DFT results

Compound & Symmetry & Theory & Bulk modulus K [GPa] \\
\hline
Ta6NbMo2 & C2/m & r²SCAN & 211 \\
Sc$_2$TiTe$_4$ & C2/m & r2SCAN+rVV10 & 49 \\
pyrochlore Tm$_2$Sn$_2$O$_7$ & - & r²SCAN & 194 \\
La$_2$Pt$_6$GeB & I4mm & r²SCAN & 153 \\
ZnCr$_2$Te$_4$ & Fd$\bar{3}$m & r2SCAN+rVV10 & 61 \\
La3Pt4Zn7 & C2/m & r²SCAN & 98 \\
SrCaCuGa & Amm2 & r²SCAN & 36 \\
YAu$_2$Zn$_5$ & Immm & r²SCAN & 98 \\
Ti$_6$IrAs$_2$ & P$\bar{6}$2m & r²SCAN & 145 \\
FeRuO4 & I41md & r2SCAN+U & 213 \\
Sr$_4$Al$_6$O$_{12}$Se & I$\bar{4}$3m & r²SCAN & 88 \\
SrYNi$_2$As$_2$ & P$\bar{3}$m1 & r²SCAN & 93 \\